{"formula": "kieserite-type NiSeO4·H2O", "xc": "r²SCAN+U", "largest local moment [μB]": 1.72, "magnetization [T]": 0.00, "energy of the lowest non-ferromagnetic order relative to the ferromagnetic state [meV per magnetic atom]": -4}